Simulation summary

RaS2 (C2/c), Se(S) center, 1 of 16 replaced; GAM (remark: doubtful: it includes the strain energy of another functional's geometry); substitution energy E_sub: 0.23 eV
Sr3SiO5 (P4/ncc), Se substituting for O (5-fold site), 1 in 20; PBEsol; substitution energy E_sub: 3.19 eV